Within r²SCAN+rVV10, the band of the N-H stretch of weakly hydrogen-bonded NH bonded to two Si (one mode per cell) at the reacting site after the step N-H* + SiMe3(NMe2) → N-SiMe3* + HNMe2 on Si(100)-(2×1) surface made up of H–Si–Si–NH2 dimers with all NH2 groups on one side of the row (A_cell = 1.2 nm²) (remark: the product may have lower forms) is found to have an ω_harm of 3369 1/cm and a harmonic vibrational frequency upon H-to-D isotopic substitution of 2463 1/cm.